amorphous Si3N4 surface with 4.3 NH2 nm⁻² and 4.3 NH nm⁻², reaction [C2H2N3]* + HfCp(NMe2)3 → NMe2* + [C2H2N3]Hf(C5H5)(NMe2)2 (HfCp(NMe2)3 = (cyclopentadienyl)tris(dimethylamido)hafnium) at a full inhibitor layer of 1,2,4-triazole (bound by triazole + NH2* → C2H2N3* + NH3; 3.4 per nm²), supercell area of 1.16 nm² by HSE06-D3(BJ)//r²SCAN+rVV10 (remark: not checked against measurements; its edge-sharing tetrahedra may be unusually reactive; one patch of a glass that a learned potential made; the slab has a lower form) → reaction energy to the adsorbed products, relative to the separated reactants -1.84 eV
surface reaction CCHCHO* + O* ⟶ CCHCO* + OH* on the Ir(111) slab by rev-vdW-DF2 (remark: not checked against measurements) → reaction energy E_rxn, non-interacting separate adsorbates 0.18 eV
BPSG oxide with atomic ratios B/Si = 3/14 and P/Si = 2/14 (simulation cell Si28B6P4O75), reaction P=O + HF → P(F)-OH of one molecule with one P=O bond, one typical site, bond length 1.45 Å, first shell of attacked P: O at 1.45, 1.54, 1.57, 1.60 Å, first shell of double-bonded O: 1 P by rev-vdW-DF2 on r²SCAN+rVV10 geometries (remark: the same calculation in r2SCAN+rVV10 missed its lab check on reaction energies; the glass is a bond-switching model) → energy of reaction from the separated gas molecule and glass, negative when energetically favored -0.06 eV
dissociation of adsorbed CH2CH into adsorbed CH2C and H on Ru(0001) by RPBE//rev-vdW-DF2 (remark: not checked against measurements) → reaction energy E_rxn, non-interacting separate adsorbates -0.49 eV
surface reaction CCCHO* + O* ⟶ CCCO* + OH* on the Rh(211) slab by RPBE//rev-vdW-DF2 (remark: not checked against measurements) → reaction energy E_rxn, non-interacting separate adsorbates -0.81 eV
elementary step Mo(cyclo[CCHCHCHCH])(CO)2(NO)(ads) → Mo(CO)2(NO)(ads) + cyclo[CCHCHCHCH](ads) on the Mo(110) surface by RPBE//rev-vdW-DF2 (remark: this method puts whole depositions too far uphill; a ligand is bound by another atom than usual) → reaction energy E_rxn, non-interacting separate adsorbates -0.18 eV
formation of CH3NC* and H* from CH3NCH* on the Mo/N-terminated β-Mo2N(001) slab by r²SCAN+rVV10//rev-vdW-DF2 (remark: not checked against measurements) → reaction energy E_rxn, non-interacting separate adsorbates 0.07 eV
elementary step CC(C)NH2* + * → CCNH2* + C* on Co(0001) by RPBE//rev-vdW-DF2 (remark: not checked against measurements) → reaction energy E_rxn, non-interacting separate adsorbates 0.52 eV
clean GaSb(110) surface, reaction Mg (adatom) + Ga (top layer) → Mg (top layer) + Ga (adatom) (an adatom's exchange into the top layer), surface supercell of 1.58 nm² by HSE06-D3(BJ)//r²SCAN+rVV10 (remark: not checked against measurements) → energy change of the reaction 0.15 eV, ΔE_rxn, product at the best site found 0.05 eV
Si0.5Ge0.5(100)(2×1) with one H per dimer atom, etch step H(g) → H (on the site's own Si), with the surface's Ge-Si parted (the first reaction of H• near the Si-Ge dimer bond of (*Ge)2(*GeH)SiH), initial first coordination shell of one Si: H at 1.49 Å and Ge at 2.38, 2.39, 2.44 Å, in-plane cell area 1.22 nm² by RPBE//r²SCAN+rVV10 (remark: not checked against measurements; one random arrangement of the alloy) → reaction energy relative to the separated reactants -1.15 eV
clean Si(001)-2×1, strained by +3.0% in its plane, with its top layer of As, reaction 2 As (top layer) → As2(g) + a dimer vacancy (desorption of a group V dimer) at the two atoms of one dimer (bare As and bare As), 2.51 nm² cell by r²SCAN+rVV10 (remark: not checked against measurements; for the first to leave a perfect terrace) → E_rxn to fully separated products 6.16 eV
dissociation of adsorbed BHCl into adsorbed BCl and H on W(110) by r²SCAN+rVV10//rev-vdW-DF2 (remark: not checked against measurements) → reaction energy E_rxn, non-interacting separate adsorbates -0.27 eV
TiN (100), bare, reaction Hf(MeCp)2Me(OMe) → Hf(MeCp)2Me* + OMe* (Hf(MeCp)2Me(OMe) = methoxo(methyl)bis(methylcyclopentadienyl)hafnium), supercell area of 1.16 nm² by optB88-vdW//r²SCAN+rVV10 (remark: not checked against measurements) → annealed-surface reaction energy, separated reactants to adsorbed products -1.16 eV
reaction cyclo[C(CH2CH3)CH2CH2CH2CH2]* → cyclo[C(CH2CH3)CH2CH2CH2CH]* + H* on Ni/Si-terminated NiSi(010) (axes b < a < c) by optB88-vdW//rev-vdW-DF2 (remark: not checked against measurements) → reaction energy E_rxn, non-interacting separate adsorbates -0.57 eV
reaction Ta(NH3)Cp(CO)* → TaCp(CO)* + NH3* on N-terminated ε-TaN(10-11) by optB88-vdW//rev-vdW-DF2 (remark: this method puts whole depositions too far uphill) → reaction energy E_rxn, non-interacting separate adsorbates -1.08 eV
reaction Al(dmap)* → Al* + dmap* on Ni(111), dmap: 1-dimethylamino-2-propoxide by RPBE//rev-vdW-DF2 (remark: this method puts whole depositions too far uphill) → reaction energy E_rxn, non-interacting separate adsorbates 2.11 eV
otherwise clean GaAs(111)A-2×2, reaction H* + H* → H2(g) (recombinative desorption) at two bonded surface atoms (Ga-H and As-H), surface supercell of 1.66 nm² by rev-vdW-DF2//r²SCAN+rVV10 (remark: not checked against measurements) → E_rxn to fully separated products -0.33 eV, energy of reaction to the adsorbed products (desorption not included) -0.37 eV, desorption energy of the gaseous product 0.04 eV
amorphous HfO2 with 6.7 OH/nm², reaction [C4H10N]* + Hf(NMe2)4 → NMe2* + [C4H10N]Hf(NMe2)3 (Hf(NMe2)4 = tetrakis(dimethylamido)hafnium) at a full inhibitor layer of butylamine (bound by BuNH2 + OH* → C4H10N* + H2O; 4.2 per nm²), less one molecule per cell,, supercell area of 1.19 nm² by r²SCAN+rVV10 (remark: not checked against measurements; one patch of a glass that a learned potential made) → ΔE_rxn (separated reactants → separated products) 0.40 eV
reaction Ni(dmap)* → Ni* + dmap* on Si-terminated NiSi2(111), dmap: 1-dimethylamino-2-propoxide by rev-vdW-DF2 (remark: this method puts whole depositions too far uphill) → reaction energy E_rxn, non-interacting separate adsorbates 0.15 eV
SiClN(CH3)2(ads) → SiN(CH3)2(ads) + Cl(ads) on Si-terminated TaSi2(10-12) by r²SCAN+rVV10//rev-vdW-DF2 (remark: not checked against measurements) → reaction energy E_rxn, non-interacting separate adsorbates -0.17 eV
reaction Ni(dmap)* + H* → Ni* + Hdmap* on Ni-terminated δ-Ni2Si(100) (axes b < a < c), Hdmap: 1-dimethylamino-2-propanol, dmap: 1-dimethylamino-2-propoxide by optB88-vdW//rev-vdW-DF2 (remark: this method puts whole depositions too far uphill) → reaction energy E_rxn, non-interacting separate adsorbates 0.32 eV
amorphous SiO2 with 4.1 OH/nm², reaction OH* + nPrCOOH → C4H7O2* + H2O (nPrCOOH = butanoic acid), supercell area of 1.45 nm² by r²SCAN+rVV10 (remark: not checked against measurements; one patch of a glass that a learned potential made; the slab has a lower form) → reaction energy to the adsorbed products, relative to the separated reactants -0.70 eV, ΔE_rxn (separated reactants → separated products) -0.08 eV, desorption energy of the gaseous by-product 0.62 eV
*AlH(CH3)2Cl + *Ti(CH3)Cl2 → *Ti(CH3)2Cl2 + *AlH(CH3)Cl on Al-terminated Al3Ti(110) by RPBE//rev-vdW-DF2 (remark: this method puts whole depositions too far uphill) → reaction energy E_rxn, non-interacting separate adsorbates -0.37 eV
the reaction Si3H8* + Br* → SiH3SiH2SiH2* + HBr* on Si-terminated tetragonal WSi2(112) by optB88-vdW//rev-vdW-DF2 (remark: not checked against measurements) → reaction energy E_rxn, non-interacting separate adsorbates 0.67 eV